{"compound": "Ga₃AlPAs₃", "space_group": "R3m, No. 160", "system": "at 2 GPa", "method": "HSE06 hybrid DFT", "lowest optical phonon at the zone centre (negative if imaginary) [cm⁻¹]": 53.44}